Simulation summary

When BaSrZnIn (F-43m, No. 216) is calculated with DFT-r2SCAN, the shear modulus of elasticity is 15.3 GPa, the Young's modulus (Y) is 38.4 GPa, the Poisson's ratio is 0.26, the volumetric mass density is 4.90 g cm⁻³, the modulus of hydrostatic compression is 26.2 GPa and the universal anisotropy factor A_U is 1.0.